First-principles data

| formula | space group | functional | remark | B/G | speed of sound (longitudinal) [km/s] | v<sub>t</sub> [km/s] | average acoustic velocity [km/s] | Debye temperature θ<sub>D</sub> [K] | minimum lattice thermal conductivity [W m⁻¹ K⁻¹] |
|---|---|---|---|---|---|---|---|---|---|
| AlMg<sub>3</sub>Zn | C2/m, #12 | r²SCAN | metallic, and in good metals electrons carry most of the heat | 2.68 | 5.20 | 2.60 | 2.92 | 320 | 0.79 |
| ZrTiAg2Ge4 | P4mm | r²SCAN | metallic, and in good metals electrons carry most of the heat | 1.91 | 5.02 | 2.79 | 3.10 | 357 | 0.88 |
| Co<sub>2</sub>Fe | I4/mmm, #139 | r²SCAN | metallic, and in good metals electrons carry most of the heat | 1.67 | 6.49 | 3.75 | 4.16 | 553 | 1.5 |
| AlFeO<sub>5</sub>Ti | Cmc2<sub>1</sub>, #36 | r²SCAN+U | - | 2.30 | 8.85 | 4.64 | 5.19 | 699 | 2.1 |